DFT results

| Compound | Space group | Case | Theory | Remark | Adsorption energy per F atom relative to ½ F<sub>2</sub> (negative = bound, no ZPE) [eV] |
|---|---|---|---|---|---|
| CuAl<sub>2</sub> | I4/mcm, No. 140 | unsupported 0.57-nm-thick nanosheet with (110) faces, made, atomic layers: 5, termination: Al on both faces, as-cut spacing to next Al layer: 1.35 Å, adsorbate: ordered F on top face, coverage: 4.9 atoms/nm² | r2SCAN | not checked against measurements | -4.85 |
| NiAl | Pm-3m, No. 221 | unsupported 1.21-nm-thick nanosheet with (110) faces, made, 6 atomic layers thick, top surface covered by an ordered fluorine overlayer at 8.6 atoms nm⁻² | r2SCAN | not checked against measurements | -3.84 |
| CoSi2 | Fm-3m | free-standing 3.07 nm thick (111) film, 30 atomic layers, both faces Si-terminated and cut 0.77 Å above the next Co layer, with 8.2 F atoms/nm² adsorbed in an ordered layer on the top face | PBEsol on rescaled r²SCAN geometries | not checked against measurements | -3.88 |
| Mo | Im-3m | free-standing 1.12 nm thick (110) film, 5 atomic layers, with 7.1 F atoms/nm² adsorbed in an ordered layer on the top face | r2SCAN | not checked against measurements | -4.30 |
| CoAl | Pm-3m, No. 221 | unsupported 0.8-nm-thick nanosheet with (110) faces, made, 4 atomic layers thick, top surface covered by an ordered fluorine overlayer at 8.9 atoms nm⁻² | RPBE on rescaled PBEsol geometries | not checked against measurements | -3.40 |
| CoSi | P2<sub>1</sub>3, No. 198 | unsupported 0.66-nm-thick nanosheet with (100) faces, made, 12-atomic-layer slab, both surfaces Co/Si-terminated and cut 0.87 Å above the next Co/Si layer, ordered F adlayer on the top surface at 5.2 atoms/nm² | r2SCAN | not checked against measurements; magnetic here, unlike the bulk, perhaps spuriously | -3.87 |
| RhAl | Pm-3m, No. 221 | unsupported 0.63-nm-thick nanosheet with (110) faces, made, 3 atomic layers thick, top surface covered by an ordered fluorine overlayer at 8 atoms nm⁻² | PBEsol on rescaled r²SCAN geometries | not checked against measurements | -3.46 |
| Al<sub>3</sub>Sc | Pm-3m, No. 221 | unsupported 1.02-nm-thick nanosheet with (100) faces, made, 5-atomic-layer slab, Al termination on both surfaces, ordered F overlayer adsorbed on the upper one at a coverage of 6 atoms/nm² | r2SCAN | not checked against measurements | -4.41 |